Calculations on a Ga atom (bonded to 5 O; 2.56 Å from the defect) at interstitial H (charge +1; as a hydroxyl; nearest metals Ga at 2.4 Å, Zn at 2.5 Å, Zn at 2.5 Å, Ga at 2.6 Å and Ga at 2.8 Å) in amorphous Ga-Zn oxide (Ga:Zn = 5:1) with r²SCAN (remark: such values missed their lab check; a learned potential made the glass) yield a ⁷¹Ga quadrupole coupling constant (C_Q) of -7.4 MHz and a η (EFG) of 0.64.
Calculations on a Ga atom (bonded to 4 O; to 5 O without the defect; 2.15 Å from the defect) at an O vacancy holding one H (charge +1; as H on metal; the missing O was bonded to 3 Ga; nearest metals Ga at 1.8 Å, Ga at 2.0 Å, Ga at 2.1 Å, Ga at 3.1 Å and Ga at 3.6 Å) in amorphous InGaO_x (In/Ga = 1/5) with HSE06 on r²SCAN geometries (remark: such values missed their lab check; a learned potential made the glass) yield a ⁷¹Ga quadrupole coupling constant (C_Q) of -21.2 MHz.